{"formula": "MgAg₂SiSe₄", "sg": "I4̄2m, no. 121", "xc": "rev-vdW-DF2", "theoretical band-gap energy [eV]": 0.68}
{"formula": "Au₅Ag", "sg": "Cmmm, no. 65", "case": "-1% uniaxial strain along [010]", "xc": "BEEF-vdW", "theoretical band-gap energy [eV]": 0.00}